Relaxed structures from a DFT study of Zn on Ga's site at the threading edge (a-type) dislocation in GaN (P63mc)

They can include metastable forms and reference structures, such as a clean host or a free molecule. Learned potentials proposed many of the starting structures, and made any amorphous part.

The defect in the perfect supercell (Ga335N336Zn, net moment 1 μB), relaxed in r2SCAN:
672
Lattice="17.5099 -19.2996 0 20.6935 19.2996 0 0 0 10.3674" pbc="T T T"
Zn 17.51 -17.481 0.006
N 15.916 -14.708 1.946
N 19.103 -14.708 1.946
N 22.29 -14.706 1.947
N 14.324 -11.95 1.948
N 17.51 -11.952 1.947
N 20.695 -11.95 1.948
N 11.14 -11.948 1.948
N 23.879 -11.949 1.948
N 9.55 -9.191 1.949
N 12.734 -9.192 1.949
N 15.918 -9.194 1.948
N 19.102 -9.194 1.948
N 22.285 -9.193 1.949
N 25.469 -9.191 1.949
N 7.96 -6.433 1.949
N 11.143 -6.435 1.949
N 14.327 -6.436 1.949
N 17.51 -6.436 1.949
N 20.693 -6.436 1.949
N 23.876 -6.435 1.949
N 27.06 -6.434 1.949
N 30.244 -6.433 1.949
N 6.369 -3.676 1.949
N 9.553 -3.677 1.949
N 12.736 -3.678 1.949
N 15.919 -3.678 1.949
N 19.102 -3.678 1.949
N 22.284 -3.678 1.949
N 25.467 -3.677 1.949
N 28.651 -3.676 1.949
N 31.834 -3.675 1.949
N 1.595 -0.918 1.947
N 4.779 -0.919 1.947
N 7.963 -0.92 1.948
N 11.145 -0.92 1.949
N 14.328 -0.92 1.949
N 17.51 -0.92 1.949
N 20.693 -0.92 1.949
N 23.875 -0.92 1.949
N 27.058 -0.919 1.949
N 30.241 -0.919 1.948
N 33.424 -0.919 1.947
N 36.609 -0.917 1.947
N 3.191 1.836 1.946
N 6.374 1.838 1.948
N 9.556 1.838 1.948
N 12.738 1.838 1.949
N 15.92 1.838 1.949
N 19.102 1.838 1.949
N 22.283 1.839 1.949
N 25.465 1.839 1.949
N 28.647 1.839 1.949
N 31.829 1.839 1.949
N 35.013 1.836 1.946
N 7.963 4.595 1.948
N 11.146 4.596 1.948
N 14.328 4.596 1.949
N 17.511 4.596 1.949
N 20.693 4.597 1.949
N 23.875 4.597 1.949
N 27.057 4.596 1.949
N 30.24 4.596 1.948
N 33.423 4.595 1.947
N 9.553 7.352 1.948
N 12.736 7.353 1.949
N 15.919 7.354 1.949
N 19.102 7.355 1.949
N 22.284 7.355 1.949
N 25.467 7.354 1.949
N 28.65 7.353 1.949
N 11.143 10.11 1.949
N 14.327 10.111 1.949
N 17.51 10.112 1.949
N 20.693 10.113 1.949
N 23.876 10.112 1.949
N 27.06 10.11 1.949
N 15.918 12.868 1.949
N 19.102 12.87 1.949
N 22.285 12.87 1.949
N 25.469 12.868 1.949
N 17.509 15.625 1.949
N 20.693 15.627 1.948
N 23.878 15.624 1.949
N 17.51 -17.466 2.008
Ga 14.325 -15.627 2.582
Ga 17.51 -15.637 2.586
Ga 20.695 -15.628 2.582
Ga 12.732 -12.869 2.587
Ga 15.918 -12.873 2.584
Ga 19.102 -12.873 2.584
Ga 22.287 -12.87 2.587
Ga 11.142 -10.111 2.587
Ga 14.326 -10.113 2.587
Ga 17.51 -10.115 2.587
Ga 20.694 -10.113 2.587
Ga 23.878 -10.111 2.587
Ga 27.062 -10.11 2.587
Ga 9.551 -7.353 2.587
Ga 12.735 -7.354 2.587
Ga 15.918 -7.356 2.587
Ga 19.102 -7.356 2.587
Ga 22.285 -7.355 2.587
Ga 25.469 -7.353 2.587
Ga 28.652 -7.352 2.587
Ga 4.776 -4.593 2.588
Ga 7.96 -4.595 2.587
Ga 11.144 -4.596 2.587
Ga 14.327 -4.597 2.587
Ga 17.51 -4.598 2.587
Ga 20.693 -4.598 2.587
Ga 23.876 -4.597 2.587
Ga 27.06 -4.595 2.587
Ga 30.243 -4.594 2.587
Ga 3.185 -1.833 2.585
Ga 6.369 -1.837 2.587
Ga 9.553 -1.838 2.587
Ga 12.736 -1.839 2.587
Ga 15.919 -1.84 2.587
Ga 19.102 -1.84 2.587
Ga 22.284 -1.839 2.587
Ga 25.467 -1.839 2.587
Ga 28.65 -1.838 2.587
Ga 31.834 -1.836 2.587
Ga 35.019 -1.832 2.585
Ga 1.586 0.929 2.587
Ga 4.779 0.92 2.584
Ga 7.963 0.919 2.587
Ga 11.146 0.918 2.587
Ga 14.328 0.918 2.587
Ga 17.51 0.918 2.587
Ga 20.693 0.919 2.587
Ga 23.875 0.919 2.587
Ga 27.057 0.919 2.587
Ga 30.24 0.92 2.587
Ga 33.425 0.921 2.585
Ga 36.617 0.93 2.587
Ga 6.37 3.675 2.586
Ga 9.554 3.676 2.587
Ga 12.737 3.676 2.587
Ga 15.919 3.676 2.587
Ga 19.102 3.677 2.587
Ga 22.284 3.677 2.588
Ga 25.466 3.677 2.587
Ga 28.649 3.676 2.587
Ga 31.833 3.676 2.587
Ga 7.961 6.432 2.587
Ga 11.145 6.433 2.587
Ga 14.328 6.434 2.587
Ga 17.51 6.435 2.588
Ga 20.693 6.435 2.588
Ga 23.876 6.435 2.588
Ga 27.058 6.434 2.587
Ga 30.242 6.433 2.587
Ga 12.735 9.191 2.587
Ga 15.918 9.192 2.588
Ga 19.102 9.193 2.588
Ga 22.285 9.193 2.588
Ga 25.468 9.192 2.588
Ga 28.651 9.191 2.588
Ga 14.326 11.949 2.588
Ga 27.061 11.949 2.588
Ga 17.51 11.951 2.588
Ga 20.693 11.951 2.588
Ga 23.876 11.951 2.588
Ga 15.917 14.708 2.588
Ga 19.101 14.71 2.588
Ga 22.285 14.71 2.588
Ga 20.693 17.471 2.584
N 14.322 -15.623 4.535
N 17.51 -15.617 4.545
N 20.698 -15.623 4.535
N 12.732 -12.867 4.54
N 15.917 -12.867 4.537
N 19.103 -12.867 4.537
N 22.288 -12.867 4.54
N 11.141 -10.11 4.541
N 14.326 -10.111 4.54
N 17.51 -10.113 4.54
N 20.694 -10.112 4.54
N 23.878 -10.11 4.54
N 27.062 -10.109 4.54
N 9.551 -7.353 4.541
N 12.735 -7.354 4.541
N 15.918 -7.356 4.541
N 19.102 -7.356 4.541
N 22.285 -7.354 4.541
N 25.469 -7.353 4.541
N 28.652 -7.352 4.541
N 4.776 -4.594 4.541
N 7.96 -4.595 4.541
N 11.144 -4.597 4.541
N 14.327 -4.598 4.541
N 17.51 -4.598 4.541
N 20.693 -4.598 4.541
N 23.876 -4.597 4.541
N 27.059 -4.596 4.541
N 30.243 -4.595 4.541
N 3.187 -1.838 4.538
N 6.37 -1.838 4.54
N 9.554 -1.839 4.54
N 12.736 -1.84 4.541
N 15.919 -1.84 4.541
N 19.102 -1.84 4.541
N 22.284 -1.84 4.541
N 25.467 -1.839 4.541
N 28.65 -1.838 4.54
N 31.833 -1.837 4.54
N 35.016 -1.837 4.538
N 1.601 0.917 4.547
N 4.782 0.919 4.538
N 7.964 0.918 4.54
N 11.146 0.918 4.54
N 14.329 0.918 4.541
N 17.511 0.918 4.541
N 20.693 0.918 4.541
N 23.875 0.918 4.541
N 27.057 0.919 4.541
N 30.239 0.919 4.54
N 33.421 0.919 4.538
N 36.602 0.917 4.547
N 6.371 3.676 4.539
N 9.554 3.676 4.54
N 12.737 3.676 4.54
N 15.919 3.676 4.541
N 19.102 3.676 4.541
N 22.284 3.676 4.541
N 25.466 3.676 4.541
N 28.649 3.677 4.54
N 31.832 3.677 4.54
N 7.961 6.433 4.54
N 11.145 6.433 4.54
N 14.328 6.434 4.541
N 17.51 6.434 4.541
N 20.693 6.434 4.541
N 23.875 6.434 4.541
N 27.058 6.434 4.541
N 30.242 6.434 4.54
N 12.735 9.191 4.541
N 15.919 9.192 4.541
N 19.102 9.192 4.541
N 22.284 9.192 4.541
N 25.467 9.192 4.541
N 28.651 9.191 4.541
N 14.326 11.949 4.541
N 17.51 11.95 4.541
N 23.876 11.95 4.541
N 27.06 11.948 4.541
N 20.693 11.95 4.541
N 15.917 14.706 4.541
N 19.101 14.707 4.541
N 22.285 14.707 4.541
N 20.693 17.464 4.537
Ga 17.51 -17.465 5.17
Ga 15.915 -14.709 5.175
Ga 19.104 -14.709 5.175
Ga 22.287 -14.707 5.177
Ga 14.325 -11.951 5.178
Ga 17.51 -11.953 5.177
Ga 20.695 -11.951 5.178
Ga 11.141 -11.949 5.179
Ga 23.879 -11.949 5.178
Ga 9.55 -9.191 5.179
Ga 12.734 -9.193 5.179
Ga 15.918 -9.194 5.179
Ga 19.102 -9.194 5.179
Ga 22.286 -9.193 5.179
Ga 25.47 -9.191 5.179
Ga 7.959 -6.433 5.179
Ga 11.143 -6.434 5.179
Ga 14.327 -6.436 5.179
Ga 17.51 -6.436 5.179
Ga 20.693 -6.436 5.179
Ga 23.877 -6.435 5.179
Ga 27.06 -6.433 5.179
Ga 30.244 -6.432 5.179
Ga 6.368 -3.675 5.179
Ga 9.552 -3.677 5.179
Ga 12.736 -3.678 5.179
Ga 15.919 -3.678 5.179
Ga 19.102 -3.678 5.179
Ga 22.285 -3.678 5.179
Ga 25.468 -3.677 5.179
Ga 28.651 -3.676 5.179
Ga 31.835 -3.674 5.179
Ga 1.593 -0.917 5.178
Ga 4.777 -0.917 5.178
Ga 7.961 -0.919 5.179
Ga 11.145 -0.92 5.179
Ga 14.328 -0.92 5.179
Ga 17.51 -0.92 5.179
Ga 20.693 -0.92 5.179
Ga 23.875 -0.92 5.179
Ga 27.059 -0.919 5.179
Ga 30.242 -0.918 5.179
Ga 33.426 -0.917 5.178
Ga 36.61 -0.917 5.178
Ga 3.188 1.837 5.177
Ga 6.371 1.837 5.178
Ga 9.554 1.838 5.179
Ga 12.737 1.838 5.179
Ga 15.919 1.838 5.179
Ga 19.101 1.838 5.179
Ga 22.284 1.838 5.179
Ga 25.466 1.838 5.179
Ga 28.649 1.838 5.179
Ga 31.832 1.838 5.178
Ga 35.015 1.837 5.177
Ga 7.962 4.594 5.178
Ga 11.145 4.595 5.179
Ga 14.328 4.596 5.179
Ga 17.51 4.596 5.179
Ga 20.693 4.596 5.179
Ga 23.875 4.596 5.179
Ga 27.058 4.596 5.179
Ga 30.241 4.595 5.179
Ga 33.426 4.593 5.177
Ga 9.552 7.352 5.179
Ga 12.736 7.353 5.179
Ga 15.919 7.354 5.179
Ga 19.102 7.354 5.179
Ga 22.284 7.354 5.179
Ga 25.467 7.354 5.179
Ga 28.651 7.353 5.179
Ga 11.143 10.11 5.179
Ga 14.327 10.111 5.179
Ga 17.51 10.112 5.179
Ga 20.693 10.112 5.179
Ga 23.876 10.112 5.179
Ga 27.06 10.11 5.179
Ga 15.918 12.869 5.179
Ga 19.101 12.87 5.179
Ga 22.285 12.87 5.179
Ga 25.469 12.868 5.179
Ga 17.509 15.627 5.179
Ga 20.693 15.63 5.178
Ga 23.878 15.627 5.179
N 17.51 -17.463 7.125
N 15.911 -14.705 7.125
N 19.109 -14.705 7.125
N 22.29 -14.705 7.13
N 17.51 -11.952 7.132
N 11.14 -11.948 7.132
N 14.325 -11.95 7.131
N 20.695 -11.95 7.131
N 23.879 -11.948 7.132
N 9.55 -9.191 7.133
N 12.734 -9.192 7.132
N 15.918 -9.194 7.132
N 19.102 -9.194 7.132
N 22.285 -9.192 7.132
N 25.469 -9.191 7.132
N 7.959 -6.433 7.133
N 11.143 -6.435 7.133
N 14.327 -6.436 7.133
N 17.51 -6.436 7.133
N 20.693 -6.436 7.133
N 23.876 -6.435 7.133
N 27.06 -6.434 7.133
N 30.244 -6.432 7.133
N 6.369 -3.676 7.132
N 9.553 -3.677 7.132
N 12.736 -3.678 7.133
N 15.919 -3.678 7.133
N 19.102 -3.678 7.133
N 22.284 -3.678 7.133
N 25.467 -3.677 7.133
N 28.651 -3.676 7.133
N 31.834 -3.675 7.132
N 1.593 -0.922 7.127
N 4.778 -0.918 7.132
N 7.962 -0.92 7.132
N 11.145 -0.92 7.132
N 14.328 -0.92 7.133
N 17.51 -0.92 7.133
N 20.693 -0.92 7.133
N 23.875 -0.92 7.133
N 27.058 -0.919 7.133
N 30.241 -0.919 7.132
N 33.425 -0.918 7.132
N 36.611 -0.921 7.127
N 3.193 1.841 7.124
N 6.374 1.838 7.13
N 9.556 1.838 7.132
N 12.738 1.838 7.132
N 15.919 1.838 7.133
N 19.102 1.838 7.133
N 22.283 1.839 7.133
N 25.465 1.839 7.133
N 28.647 1.839 7.132
N 31.829 1.839 7.131
N 35.01 1.842 7.125
N 7.963 4.595 7.132
N 11.146 4.596 7.132
N 14.328 4.596 7.133
N 17.511 4.596 7.133
N 20.693 4.597 7.133
N 23.875 4.597 7.133
N 27.057 4.596 7.132
N 30.24 4.596 7.132
N 33.423 4.596 7.131
N 9.553 7.352 7.132
N 12.736 7.353 7.132
N 15.919 7.354 7.133
N 19.102 7.355 7.133
N 22.284 7.355 7.133
N 25.467 7.354 7.133
N 28.65 7.353 7.132
N 11.143 10.11 7.133
N 14.327 10.111 7.133
N 17.51 10.112 7.133
N 20.693 10.112 7.133
N 23.876 10.112 7.133
N 27.06 10.111 7.133
N 15.918 12.868 7.133
N 19.101 12.87 7.133
N 22.285 12.87 7.133
N 25.469 12.868 7.133
N 17.509 15.626 7.132
N 20.693 15.627 7.132
N 23.878 15.625 7.132
Ga 14.323 -15.626 7.769
Ga 17.51 -15.625 7.766
Ga 20.697 -15.626 7.769
Ga 12.732 -12.869 7.77
Ga 15.917 -12.873 7.769
Ga 19.103 -12.873 7.769
Ga 22.287 -12.869 7.77
Ga 11.142 -10.111 7.771
Ga 14.326 -10.113 7.77
Ga 17.51 -10.115 7.77
Ga 20.694 -10.113 7.77
Ga 23.878 -10.111 7.771
Ga 27.062 -10.11 7.771
Ga 9.551 -7.352 7.771
Ga 12.735 -7.354 7.771
Ga 15.918 -7.356 7.771
Ga 19.101 -7.356 7.771
Ga 22.285 -7.355 7.771
Ga 25.469 -7.353 7.771
Ga 28.652 -7.352 7.771
Ga 4.776 -4.592 7.771
Ga 7.96 -4.594 7.771
Ga 11.144 -4.596 7.771
Ga 14.327 -4.597 7.771
Ga 17.51 -4.598 7.771
Ga 20.693 -4.598 7.771
Ga 23.876 -4.597 7.771
Ga 27.06 -4.595 7.771
Ga 30.243 -4.594 7.771
Ga 3.183 -1.833 7.773
Ga 6.368 -1.836 7.771
Ga 9.553 -1.838 7.771
Ga 12.736 -1.839 7.771
Ga 15.919 -1.84 7.771
Ga 19.102 -1.84 7.771
Ga 22.284 -1.839 7.771
Ga 25.467 -1.839 7.771
Ga 28.65 -1.838 7.771
Ga 31.835 -1.836 7.771
Ga 35.02 -1.833 7.773
Ga 1.597 0.924 7.777
Ga 4.779 0.922 7.772
Ga 7.963 0.919 7.77
Ga 11.146 0.918 7.771
Ga 14.328 0.918 7.771
Ga 17.51 0.918 7.771
Ga 20.693 0.919 7.771
Ga 23.875 0.919 7.771
Ga 27.057 0.919 7.771
Ga 30.24 0.92 7.771
Ga 33.425 0.922 7.772
Ga 36.606 0.924 7.777
Ga 6.371 3.675 7.769
Ga 9.554 3.676 7.771
Ga 12.737 3.676 7.771
Ga 15.919 3.676 7.771
Ga 19.101 3.677 7.771
Ga 22.284 3.677 7.771
Ga 25.466 3.677 7.771
Ga 28.649 3.676 7.771
Ga 31.832 3.676 7.77
Ga 7.961 6.432 7.77
Ga 11.145 6.433 7.771
Ga 14.328 6.434 7.771
Ga 17.51 6.435 7.771
Ga 20.693 6.435 7.771
Ga 23.875 6.435 7.771
Ga 27.058 6.434 7.771
Ga 30.242 6.433 7.771
Ga 12.735 9.191 7.771
Ga 15.918 9.192 7.771
Ga 19.102 9.193 7.771
Ga 22.285 9.193 7.771
Ga 25.468 9.192 7.771
Ga 28.651 9.191 7.771
Ga 14.326 11.949 7.771
Ga 27.06 11.949 7.771
Ga 17.51 11.951 7.771
Ga 20.693 11.951 7.771
Ga 23.877 11.951 7.771
Ga 15.917 14.708 7.771
Ga 19.101 14.71 7.771
Ga 22.285 14.71 7.771
Ga 20.693 17.469 7.772
N 14.318 -15.624 9.722
N 17.51 -15.564 9.691
N 20.701 -15.625 9.722
N 12.73 -12.867 9.723
N 15.913 -12.866 9.723
N 19.106 -12.866 9.723
N 22.289 -12.868 9.723
N 11.141 -10.11 9.724
N 14.325 -10.112 9.724
N 17.51 -10.115 9.724
N 20.694 -10.112 9.724
N 23.878 -10.111 9.724
N 27.062 -10.109 9.724
N 9.551 -7.353 9.724
N 12.735 -7.355 9.724
N 15.918 -7.357 9.724
N 19.102 -7.357 9.724
N 22.285 -7.355 9.724
N 25.469 -7.353 9.724
N 28.652 -7.352 9.724
N 4.777 -4.595 9.724
N 7.961 -4.596 9.724
N 11.144 -4.597 9.724
N 14.327 -4.598 9.724
N 17.51 -4.599 9.724
N 20.693 -4.598 9.724
N 23.876 -4.597 9.724
N 27.059 -4.596 9.724
N 30.243 -4.595 9.724
N 3.19 -1.843 9.724
N 6.372 -1.839 9.723
N 9.555 -1.84 9.724
N 12.737 -1.84 9.724
N 15.919 -1.841 9.724
N 19.102 -1.84 9.724
N 22.284 -1.84 9.724
N 25.466 -1.839 9.724
N 28.649 -1.839 9.724
N 31.831 -1.838 9.724
N 35.013 -1.842 9.725
N 1.651 0.899 9.697
N 4.798 0.92 9.723
N 7.97 0.918 9.723
N 11.148 0.918 9.724
N 14.329 0.918 9.724
N 17.511 0.918 9.724
N 20.692 0.918 9.725
N 23.874 0.918 9.724
N 27.055 0.919 9.724
N 30.233 0.919 9.724
N 33.405 0.92 9.723
N 36.552 0.9 9.697
N 6.374 3.677 9.723
N 9.556 3.676 9.724
N 12.738 3.676 9.724
N 15.92 3.676 9.724
N 19.102 3.676 9.725
N 22.284 3.676 9.725
N 25.465 3.677 9.724
N 28.647 3.677 9.724
N 31.829 3.677 9.723
N 7.963 6.433 9.724
N 11.145 6.434 9.724
N 14.328 6.434 9.724
N 17.51 6.434 9.725
N 20.693 6.434 9.725
N 23.875 6.434 9.725
N 27.058 6.434 9.724
N 30.241 6.434 9.724
N 12.735 9.191 9.724
N 15.919 9.192 9.725
N 19.102 9.192 9.725
N 22.284 9.192 9.725
N 25.467 9.192 9.725
N 28.651 9.191 9.724
N 14.326 11.948 9.725
N 17.51 11.95 9.725
N 23.876 11.95 9.725
N 27.061 11.948 9.725
N 20.693 11.95 9.725
N 15.916 14.705 9.724
N 19.102 14.708 9.725
N 22.285 14.708 9.725
N 20.693 17.468 9.724
Ga 15.917 -14.72 10.361
Ga 19.103 -14.72 10.36
Ga 22.29 -14.709 10.361
Ga 14.321 -11.952 10.363
Ga 17.51 -11.957 10.361
Ga 20.698 -11.952 10.363
Ga 11.139 -11.949 10.363
Ga 23.88 -11.95 10.362
Ga 9.55 -9.191 10.363
Ga 12.733 -9.193 10.363
Ga 15.918 -9.196 10.363
Ga 19.102 -9.196 10.363
Ga 22.287 -9.193 10.363
Ga 25.47 -9.191 10.363
Ga 7.959 -6.433 10.363
Ga 11.143 -6.435 10.363
Ga 14.327 -6.436 10.363
Ga 17.51 -6.437 10.363
Ga 20.693 -6.436 10.363
Ga 23.877 -6.435 10.363
Ga 27.06 -6.434 10.363
Ga 30.244 -6.432 10.363
Ga 6.369 -3.675 10.363
Ga 9.552 -3.677 10.363
Ga 12.736 -3.678 10.363
Ga 15.919 -3.679 10.363
Ga 19.101 -3.679 10.363
Ga 22.284 -3.678 10.363
Ga 25.468 -3.677 10.363
Ga 28.651 -3.676 10.363
Ga 31.834 -3.674 10.363
Ga 1.594 -0.905 10.361
Ga 4.779 -0.917 10.36
Ga 7.963 -0.919 10.362
Ga 11.145 -0.92 10.363
Ga 14.328 -0.92 10.363
Ga 17.51 -0.92 10.363
Ga 20.693 -0.92 10.363
Ga 23.875 -0.92 10.363
Ga 27.058 -0.919 10.363
Ga 30.241 -0.918 10.362
Ga 33.424 -0.916 10.36
Ga 36.609 -0.904 10.361
Ga 3.188 1.827 10.357
Ga 6.378 1.838 10.362
Ga 9.557 1.838 10.363
Ga 12.738 1.838 10.363
Ga 15.92 1.838 10.363
Ga 19.101 1.838 10.363
Ga 22.283 1.838 10.363
Ga 25.465 1.838 10.363
Ga 28.646 1.839 10.363
Ga 31.825 1.839 10.363
Ga 35.015 1.828 10.358
Ga 7.963 4.595 10.362
Ga 11.146 4.595 10.363
Ga 14.328 4.596 10.363
Ga 17.51 4.596 10.363
Ga 20.693 4.596 10.363
Ga 23.875 4.596 10.363
Ga 27.057 4.596 10.363
Ga 30.24 4.596 10.362
Ga 33.423 4.591 10.362
Ga 9.553 7.352 10.363
Ga 12.736 7.353 10.363
Ga 15.919 7.354 10.363
Ga 19.102 7.354 10.363
Ga 22.284 7.354 10.363
Ga 25.467 7.354 10.363
Ga 28.65 7.353 10.363
Ga 11.143 10.11 10.363
Ga 14.327 10.111 10.363
Ga 17.51 10.112 10.363
Ga 20.693 10.112 10.363
Ga 23.876 10.112 10.363
Ga 27.059 10.11 10.363
Ga 15.918 12.868 10.363
Ga 19.102 12.87 10.363
Ga 22.284 12.87 10.363
Ga 25.469 12.867 10.363
Ga 17.509 15.625 10.364
Ga 20.693 15.632 10.363
Ga 23.878 15.624 10.364
